Simulation summary

VMoS2Se2 in P3m1 (+1.5% biaxial strain in the (0001) plane) was studied in PBE+D3(BJ) (remark: doubtful: the average over energy may be far from the value at the Fermi level itself, and can even change the other way), where its density of states N(E) averaged over approximately EF ± 0.2 eV equals 0.292 states/eV per atom.
Within DFT-r2SCAN, B2 NiMn is found to have a density of states N(E) averaged over approximately EF ± 0.2 eV of 0.485 states/eV per atom, an average vF of 4.921 10⁵ m/s, a spin polarisation of the electronic states near the Fermi level of -36.86 % and a largest local magnetic moment (spin contribution) of 3.825 μB.
Within revTPSS, Mn2P in P-62m (spins ferromagnetic) (remark: doubtful: the average over energy may be far from the value at the Fermi level itself, and can even change the other way) is found to have a density of states N(E) averaged over approximately EF ± 0.2 eV of 0.804 states/eV per atom.
Hg2STe in P4/mmm was studied in WC, where its density of states N(E) averaged over approximately EF ± 0.2 eV equals 0.515 states/eV per atom and its average vF equals 6.344 10⁵ m/s.
Within DFT-PBEsol, Ba2PtAuAs2 in P-6m2 (-0.75% biaxial strain in the (11-20) plane) is found to have a density of states N(E) averaged over approximately EF ± 0.2 eV of 0.374 states/eV per atom.
CuIn in Imma was studied in DFT-r2SCAN, where its density of states N(E) averaged over approximately EF ± 0.2 eV equals 0.269 states/eV per atom and its average vF equals 10.84 10⁵ m/s.
Within DFT (LDA), 1T-titanium(IV) selenide (-1.6% biaxial strain in the (0001) plane) is found to have a density of states N(E) averaged over approximately EF ± 0.2 eV of 0.337 states/eV per atom, an average vF of 4.547 10⁵ m/s, a strain energy of 4.810 meV/atom and a mean in-plane stress σ∥ (positive = tensile) of -2.421 GPa.
Within RPBE, LiNiOS in R3m is found to have a density of states N(E) averaged over approximately EF ± 0.2 eV of 0.692 states/eV per atom and an average vF of 2.387 10⁵ m/s.
body-centered cubic gold was studied in DFT-r2SCAN (remark: doubtful), where its density of states N(E) averaged over approximately EF ± 0.2 eV equals 0.269 states/eV per atom.
rock-salt ZrN in Fm-3m (+1.5% biaxial strain in the (001) plane) was studied in DFT-r2SCAN, where its density of states N(E) averaged over approximately EF ± 0.2 eV equals 0.331 states/eV per atom, its average vF equals 10.18 10⁵ m/s, its strain energy equals 9.562 meV/atom and its mean in-plane stress σ∥ (positive = tensile) equals 8.502 GPa.
Within AM05, AuSn2Sb2 in C2/c is found to have a density of states N(E) averaged over approximately EF ± 0.2 eV of 0.410 states/eV per atom.
AuO2F6 in P-1 (+1.5% biaxial strain in the (001) plane) was studied in PBEsol+D3(BJ) (remark: doubtful: the average over energy may be far from the value at the Fermi level itself, and can even change the other way), where its density of states N(E) averaged over approximately EF ± 0.2 eV equals 0.915 states/eV per atom.
Within DFT-r2SCAN, W3Mo2 in C2/m (+1.6% biaxial strain in the (001) plane) is found to have a density of states N(E) averaged over approximately EF ± 0.2 eV of 0.471 states/eV per atom, a strain energy of 13.03 meV/atom and a mean in-plane stress σ∥ (positive = tensile) of 8.256 GPa.
Within PBE+D4, Al2B2N3As in R3m (at 2 GPa) is found to have a density of states N(E) averaged over approximately EF ± 0.2 eV of 0.096 states/eV per atom.
Ir3Co7 in P3m1 (+0.5% biaxial strain in the (0001) plane) was studied in DFT-PBEsol, where its density of states N(E) averaged over approximately EF ± 0.2 eV equals 1.062 states/eV per atom, its spin polarisation of the electronic states near the Fermi level equals -19.76 %, its largest local magnetic moment (spin contribution) equals 1.645 μB, its strain energy equals 1.056 meV/atom and its mean in-plane stress σ∥ (positive = tensile) equals 2.946 GPa.
copper dibromide in C2/m (-1.6% biaxial strain in the (001) plane) was studied in GFN1-xTB (tight binding) (remark: doubtful: it relaxed to a cell whose proportions differ from the given one's by over 8%), where its density of states N(E) averaged over approximately EF ± 0.2 eV equals 1.098 states/eV per atom, its average vF equals 1.824 10⁵ m/s, its strain energy equals 3.177 meV/atom and its mean in-plane stress σ∥ (positive = tensile) equals -1.248 GPa.